First-principles data

r²SCAN with HSE06 band edges gives hydrogen substituting for oxygen in sapphire (Al2O3) (Δμi = 0 for all elements, relative to the elemental phases) (remark: not checked against measurements) an E_form (EF at midgap) of 5.59 eV and an energetically most favorable charge state, Fermi level halfway between VBM and CBM of 1 e. r²SCAN with HSE06 band edges gives N on F's site in CaF2 (Fm-3m) (with the pure elements as reservoirs) (remark: not checked against measurements) an E_form (EF at midgap) of 8.82 eV and an energetically most favorable charge state, Fermi level halfway between VBM and CBM of 0.00 e.